Simulation summary

Compound & Symmetry & System & Method & Remark & Result \\
\hline
TaVCSi & No. 164 & - & optB88-vdW & - & E_f -0.5 eV per atom \\
Na2CaGeCl6 & No. 146 & -2.25% biaxial (0001) strain at constant perpendicular cell length & GGA-PBEsol & - & computed direct band gap 4.017 eV \\
Ti2MnTl & P4/mmm & - & MACE-MPA-0 (machine-learned potential) & - & highest zone-center phonon frequency of the computed cell 215.7 cm-1 \\
ZnCdSeTe & No. 160 & - & HSE & - & computed band gap Eg 0.8 eV \\
SbAsN6 & No. 146 & under uniaxial strain of +1.5% in the [11-20] direction, other dimensions fixed & GGA-PBEsol & doubtful & average high-frequency dielectric constant 10.89; direction-averaged n(0) 3.300 \\
Sc3CoPt2 & No. 123 & - & GGA-PBEsol & - & unit-cell parameter a 3.209 Å; c-axis length 9.599 Å; density 9.811 g cm⁻³; average distance from each atom to its closest neighbor 2.759 Å; average distance from Pt to its 8 nearest neighbors 2.806 Å \\
Li4Mg3ZnAs4 & No. 215 & - & MN12-L & - & harmonic average of the effective mass of holes over crystal directions 0.331 mₑ \\
K2PtSe2 & No. 71 & +2.25% shear deformation between [100] and [010] & HLE16 & - & average high-frequency dielectric constant 5.034; direction-averaged n(0) 2.244 \\
MoW3Te8 & P-6m2 & - & LDA & doubtful: it includes the strain energy of another functional's geometry & E_f -0.1 eV per atom \\
BaCuSn & P-6m2 & on the lattice of BaAuSn & MS2 & - & density of electronic states g(E) within roughly 0.2 eV on either side of the Fermi level 0.726 states/eV per atom; mean Fermi speed 4.001 10⁵ m/s \\
CdLa3O & Pm-3m & +2% uniaxial strain along [110], other dimensions held & HSE12s & - & lowest zone-centre optic mode frequency (negative when imaginary) 73.46 cm-1 \\
TaAl & No. 187 & - & r2SCAN+D3(BJ)-ATM & - & product of resistivity and electron mean free path in the ab plane 8.776 10⁻¹⁶ Ω m²; c-axis resistivity scaling figure of merit (ρ0λ) 26.52 10⁻¹⁶ Ω m² \\